Task: estimate the r2SCAN result for WNi2Si2 (I4/mmm).
Answer: a-axis lattice constant 3.452 Å, lattice parameter c 10.28 Å, mass per unit volume 9.688 g/cm3 and avg. NN distance rNN 2.325 Å

Task: estimate the r2SCAN result for TaWMo4RuIr (Pmm2).
Answer: average DOS within approximately ±0.2 eV of the Fermi level 1.025 states/eV per atom

Q: What does HSE06 give for ordered PbS0.5Te0.5 (C2/m)?
A: The V/N is 30 Å³ per atom.

Q: What does PBEsol+SOC give for TiFe3Al2 (P4/mmm)?
A: The net magnetization is 0.2 Bohr magnetons per atom.